Calculated properties

| Formula | Space group | System | Method | Magnetic ions' share of the states at the poorer edge of the gap by DMFT, taken as 0 if there is no gap or a wide band sets it [%] |
|---|---|---|---|---|
| PdVSe2 | C2/m | double counting: fixed, bands: r2scan, kelvin: 600 | r²SCAN+DMFT at 600 K with a fixed double counting | 0.00 |